DFT results

BC2As (space group I-42d) was studied in r²SCAN, where its shear modulus equals 242 GPa and its elastic modulus (E) equals 545 GPa. Pr2Zn4AsSe3S2 (space group R3m, rhombohedral) was studied in PBEsol, where its shear modulus equals 32 GPa and its elastic modulus (E) equals 83 GPa.